Simulation summary

trigonal CuCdOHCl₂ in P3̄m1, trigonal; r²SCAN+rVV10; ΔH_f -1.0 eV per atom
tetragonal BiIrNa in I4/mmm, tetragonal; r²SCAN+rVV10; ΔH_f 0.0 eV per atom
orthorhombic GaAc₂LaN₃ in Cmc2₁, orthorhombic; r2SCAN meta-GGA; elastic shear modulus 45 GPa; elastic modulus 116 GPa
ZnMoN2 in P63mc; r2SCAN meta-GGA; ΔH_f -0.4 eV per atom